Simulation summary

Within HSE, cubic TiFeNiAl in F-43m, cubic (remark: doubtful: it includes the strain energy of another functional's geometry) is found to have an enthalpy of formation of -0.42 eV/atom.